Simulation summary

Task: estimate the r2SCAN+rVV10 result for the TaN/o-Hf$_{0.5}$Zr$_{0.5}$O$_{2}$/TaN stack in short circuit ((001)-oriented Pca2_1 film, Ta-terminated (111) electrodes) (film thickness 10 cation planes, ordered cation arrangement, misfit strain taken up by rock-salt TaN, sharp interfaces, no domain walls, P measured from cubic fluorite) (remark: not checked against measurements).
Answer: mean out-of-plane polar shift between the cation and anion sublattices in the bulk 0.29 Å

Task: estimate the DD-r2SCAN result for Ca on Ga's site next to Fe on Ga's site in wurtzite GaN (P63mc) (in its lowest form at each charge) (remark: not checked against measurements).
Answer: lowest principal elastic dipole moment at charge +1 and E$_{F}$ = E$_{v}$ (positive sign: defect expands the lattice) 9.4 eV, elastic dipole tensor, middle principal component, q = +1, E$_{F}$ at VBM, positive if the defect expands the lattice 17.6 eV and most positive principal value of the elastic dipole tensor for charge state +1, Fermi level pinned at the VBM (positive for an expansive defect) 18.4 eV

Q: What does hybrid DFT (HSE06) give for Nb on Ge's site in rutile GeO2 (P42/mnm) (in its lowest form at each charge) (remark: the supercell may bias an open shell's anisotropy; not checked against measurements)?
A: The ε(+1/0) − E$_{VBM}$ at ΔV/V = -1.5% (hydrostatic) is 2.914 eV, the ε(+1/0) − E$_{VBM}$ at ΔV/V = +1.5% (hydrostatic) is 2.881 eV, the ε(+1/0) − E$_{VBM}$ at -2% biaxial (001) strain is 2.860 eV, the ε(+1/0) − E$_{VBM}$ at +2% biaxial (001) strain is 2.986 eV, the ε(+1/0) − E$_{VBM}$ under [100] uniaxial stress at -1% strain is 2.895 eV and the ε(+1/0) − E$_{VBM}$ under [100] uniaxial stress at +1% strain is 2.912 eV.

Q: What does rev-vdW-DF2 give for Mo(acac)3(ads) → Mo(acac)2(ads) + acac(ads) on CO-precovered Mo(110) (8.0 CO/nm²) (1.75 nm² cell, acac: acetylacetonate) (remark: this method missed its lab check on clean surfaces' barriers; a lower path may have been missed)?
A: The activation barrier relative to the adsorbed reactant is 0.46 eV.

Task: estimate the hybrid DFT (HSE06) result for N on O's site next to interstitial H in β-Ga2O3 (C2/m) (on the O site with 3 Ga neighbours at a mean 1.91 Å, net spin 1 μB at charge +3 and 0 μB at charge +2, in a metastable form at charge +2) (remark: the pair isn't bound at some charges).
Answer: (+3/+2) charge transition level above the VBM 1.88 eV and (+3/+2) charge transition level below the CBM 2.33 eV

Q: What does rev-vdW-DF2 on r2SCAN+rVV10 geometries give for one triplet O2 molecule in a-Y$_{2}$O$_{3}$ (remark: not checked against measurements; a learned potential made the glass; the search can miss sites where the gas takes an electron or reacts; for the intact gas, which may also react with the glass; may be too low, as a cell with no path isn't counted; in some cells the gas reacts beyond the saddle, or the gas is partly an ion, which semilocal DFT favours, or some of the gas's spin passes to the glass, or a lower path may be missing, or the top is approximate, as no saddle converged, or counted from a lower form of the glass, or one of the path's saddles is unconfirmed, so the barrier may be too low, or the barrier is only a lower bound for its path)?
A: The energy barrier for permeation from the gas phase to the highest saddle point on the most favourable path through the glass, median across 3 simulation cells is 2.38 eV.

Task: estimate the hybrid DFT (HSE06) result for interstitial H near the interface of SiO2 on Si0.75Ge0.25(001) strained to Si (1.0 Å into the amorphous SiO2 from interface 2, bonded to 1 O at charge +1, bonded to 1 Si at charge -1) (remark: one site in one model; this method missed its lab check; includes rebonding).
Answer: mass-weighted distortion ΔQ (+1/-1) 5.6 amu^½ Å

Q: What does ωB97M-V/SMD//B3LYP-D4 with no outer waters give for the aqueous conversion of [Fe(C2H3O2)3(H2O)3] (octahedral, sextet, ligand bound by 3 carboxyl O) to [Fe(C2H3O2)3(H2O)] (octahedral, sextet, ligand bound by 5 carboxyl O) (balanced by liquid water; ligand, in any protonation state: acetate) (remark: not checked against measurements)?
A: The standard Gibbs free energy change at 25 °C is -3.7 kJ mol⁻¹.

Q: What does HSE06 on r2SCAN+rVV10 geometries give for t-Hf$_{0.5}$Zr$_{0.5}$O$_{2}$ (space group P42/nmc) with 6.25% La on cation sites, 1.56% compensating V_O and 1.56% uncompensated V_O, each per O site (fully relaxed, single Hf$_{15}$Zr$_{15}$La$_{2}$O$_{62}$ SQS) (remark: not checked against measurements; the tetragonal cell is distorted, and is tetragonal only on average)?
A: The computed bandgap (counting any defect levels) is 2.06 eV.

Task: estimate the DFT (PBEsol) result for the band of the O-H stretch of weakly hydrogen-bonded OH bonded to Si (one mode per cell) at the reacting site after the step O-H* + SiMe3(NEt2) → O-SiMe2(NEt2)* + CH4 on OH-terminated α-cristobalite SiO$_{2}$(101) with 4.9 single Si-OH groups per nm² (computational cell 1.6 nm² in area) (remark: not checked against measurements; the product may have lower forms).
Answer: infrared band strength per cell for out-of-plane polarisation 3.9 km/mol

Q: What does PBEsol on rescaled r2SCAN geometries give for the bound Br–vacancy pair, with the vacancy on the Si site, in RhSi (Pnma) (Br with 6 Rh and 4 Si neighbors, including Si vacancy formation, chemical potentials from gaseous Br$_{2}$ for Br and the pure element for Si) (remark: not checked against measurements)?
A: The heat of solution without zero-point correction is 3.37 eV and the solution energy E$_{sol}$ with r²SCAN ZPE is 3.40 eV.

Q: What does DFT (r2SCAN) give for an O atom (bonded to 3 Ga; to 1 In and 2 Ga without the defect; 2.64 Å from the defect) at an O vacancy holding two H (charge 0; as two H on metals; the missing O was bonded to 2 In and 1 Ga; nearest metals Ga at 1.8 Å, In at 2.1 Å, In at 2.5 Å, Ga at 3.0 Å and Zn at 3.0 Å) in amorphous indium gallium zinc oxide with an atomic ratio of In:Ga:Zn = 2:3:1 (remark: not checked against measurements; a learned potential made the glass; with the core hole its sign may differ)?
A: The O 1s BE shift (initial state only) vs. mean O BE of the defect-free film is 0.28 eV and the initial-state O 1s core-level binding energy shift relative to the same atom in the defect-free structure is 0.57 eV.

Q: What does DFT (r2SCAN) give for an O atom (bonded to 1 In, 1 Ga and 2 Zn; 3.22 Å from the defect) at an O vacancy holding two H (charge +2; as one H on metal and a hydroxyl; the missing O was bonded to 2 In and 2 Zn; nearest metals Zn at 1.9 Å, In at 2.2 Å, In at 2.5 Å, Zn at 2.6 Å and Ga at 3.3 Å) in amorphous indium gallium zinc oxide with an atomic ratio of In:Ga:Zn = 1:1:2 (remark: such values missed their lab check; a learned potential made the glass)?
A: The oxygen-17 quadrupolar coupling C_Q is 1.86 MHz and the asymmetry parameter of the nuclear quadrupole interaction is 0.41.

Task: estimate the TASK on r2SCAN geometries result for BP (F-43m) with a substitutional sulfur concentration of 1.3×10²¹ cm⁻³ (3.12% of the phosphorus sublattice) (neutral dopants arranged periodically, fixed undoped r2SCAN cell, without spin-orbit interaction) (remark: not checked against measurements).
Answer: Ω$_{cell}$ × rms electron–dopant matrix element M$_{kk}$′ for k and k′ 0.69 Å⁻¹ apart at 0.04 eV from the band edge 11 eV Å³

Task: estimate the r2SCAN + T-matrix and Boltzmann transport result for interstitial Co in cubic BAs (F-43m) (charge +1, 2 unpaired electrons, no free-carrier scattering, 1e20 defects/cm³) (remark: this method missed its lab check on dopants that give free carriers; leaves out scattering by the defect's spin or reorientation).
Answer: mean phonon-defect scattering rate at 1.5 THz (force-constant perturbation only) 0.061 ns⁻¹, mean phonon-defect scattering rate at 2 THz (force-constant perturbation only) 0.22 ns⁻¹, mean phonon-defect scattering rate at 3 THz (force-constant perturbation only) 1.7 ns⁻¹, mean phonon-defect scattering rate at 4 THz (force-constant perturbation only) 17 ns⁻¹, mean phonon-defect scattering rate at 6 THz (force-constant perturbation only) 74 ns⁻¹ and mean phonon-defect scattering rate at 8 THz (force-constant perturbation only) 68 ns⁻¹

Q: What does hybrid DFT (HSE06) give for Ge on Ga's site with added H near the interface of Al2O3 on GaN(0001) (d = 3.5 Å into GaN, interface 1: Ga-polar GaN(0001)/Al$_{2}$O$_{3}$) (remark: one site in one model)?
A: The total spin magnetic moment (q = +1) is 1 μ_B and the maximum on-site spin moment from Hirshfeld partitioning, on Ge, charge state +1 is 0.35 μ_B.

Task: estimate the LAK on r2SCAN geometries result for an In atom (bonded to 6 O; 3.14 Å from the defect) at an O vacancy (charge +2; the missing O was bonded to 2 In and 1 Zn; nearest metals In at 2.3 Å, Zn at 2.4 Å, In at 2.6 Å, Zn at 2.9 Å and In at 3.1 Å) in amorphous indium gallium zinc oxide with an atomic ratio of In:Ga:Zn = 4:1:1 (remark: such values missed their lab check, which had only other elements; a learned potential made the glass).
Answer: ¹¹⁵In quadrupolar coupling constant C_Q 130 MHz

Task: estimate the rev-vdW-DF2 result for HI* on I-precovered Ni-terminated δ-Ni$_{2}$Si(100) (cell axes ordered b < a < c, 6.7 I per nm²) (slab area 1.05 × 10⁻¹⁴ cm² per cell) (remark: this method missed its lab check on clean surfaces).
Answer: adsorption energy ΔE$_{ads}$ (exothermic negative) -0.58 eV and adsorption energy difference from the bare surface (positive if weaker) 0.18 eV

Task: estimate the DD-r2SCAN result for a complex of a substitutional lanthanum impurity at the hafnium site and a substitutional phosphorus impurity at the silicon site in hafnon (HfSiO$_{4}$) (ground-state structure at each charge state q) (remark: not checked against measurements).
Answer: relaxation volume in charge state -2 with the Fermi level at the valence band maximum 22.7 Å³, relaxation volume ΔV$_{rel}$ of the -2 charge state, Fermi energy at the conduction band edge 15.0 Å³, slope of defect formation energy vs. (001) biaxial tensile strain, charge state -2, Fermi level at VBM -392 meV/%, rate of change of the formation energy with uniaxial-stress tensile strain along [100], q = -2, Fermi energy at the valence band edge, lowest value over orientations -187 meV/% and max ∂E$_{form}$/∂ε for [100] uniaxial stress, tension positive, maximum taken over orientations, charge state q = -2, ε$_{F}$ = VBM -184 meV/%

Q: What does HSE06 + one-dimensional multiphonon theory give for interstitial N in BN (F-43m) (net spin 2 μB at charge +1 and 1 μB at charge 0) (remark: such values missed their lab check badly, and real capture can be far faster)?
A: The hole capture cross section by direct multiphonon emission at 300 K for the defect in charge state 0 is 1.9e-17 cm², the hole capture cross section by direct multiphonon emission at 150 K for the defect in charge state 0 is 2.5e-17 cm², the hole capture cross section by direct multiphonon emission at 450 K for the defect in charge state 0 is 1.9e-17 cm², the hole capture coefficient C$_{p}$ at 300 K by direct multiphonon capture, initial charge state 0 is 2.2e-10 cm³/s and the activation energy of the hole capture cross section near 300 K for charge state 0 is 0.00 eV.

Task: estimate the DFT (r2SCAN) result for Ce-doped β-Ga$_{2}$O$_{3}$ (C2/m, 1.67% of Ga sites substituted, 6.3×10²⁰ cm⁻³) (ordered neutral dopants, site CN = 6 (O neighbors), undoped-host lattice (r2SCAN), w/o SOC) (remark: not checked against measurements; dopant states pin the Fermi level, so the carrier count is an estimate).
Answer: Ω$_{cell}$ × rms electron–dopant matrix element M$_{kk}$′ for k and k′ 0.56 Å⁻¹ apart at 0.92 eV from the band edge 26 eV Å³

Task: estimate the r2SCAN+rVV10 result for single cadmium atom on free-standing graphene with a divacancy whose 4 rim atoms alternate N, O, N, ... (as adsorbed) (remark: this method missed its lab check).
Answer: atom–sheet distance, measured from the sheet's mid-plane 1.52 Å

Task: estimate the HSE06 on r2SCAN geometries result for an O atom (bonded to 2 In and 1 Ga; 2.81 Å from the defect) at an O vacancy (charge +2; the missing O was bonded to 1 In, 1 Ga and 2 Zn; nearest metals Ga at 2.0 Å, Zn at 2.1 Å, Zn at 2.5 Å, In at 2.7 Å and Ga at 3.5 Å) in amorphous indium gallium zinc oxide with an atomic ratio of In:Ga:Zn = 1:3:2 (remark: such values missed their lab check; a learned potential made the glass; includes a lasting rearrangement of the glass).
Answer: oxygen-17 quadrupolar coupling C_Q 4.34 MHz

Task: estimate the DFT (PBEsol) result for PtAl$_{2}$ (Fm$\bar{3}$m) (fluorite structure, (111)[11$\bar{2}$] shear, other stress components relaxed) (remark: past the first instability in r2SCAN).
Answer: shear component of the Cauchy stress at an imposed shear strain of 30.6% 9.80 GPa and shear component of the Cauchy stress at an imposed shear strain of 31.5% -6.24 GPa